Calculated properties

With PBEsol, we obtain for a neutral C vacancy (V_C) (site 1 of 4) in TaSi3C4 [No. 156] (32-atom cell) a mean outward displacement of first-shell atoms from the defect site of -0.176 angstrom and a maximum change in position of a host atom of 0.204 angstrom. Calculations on a neutral C vacancy in C [Fd-3m] (32-atom cell) with PBE yield a mean outward displacement of first-shell atoms from the defect site of 0.119 angstrom and a maximum change in position of a host atom of 0.119 angstrom.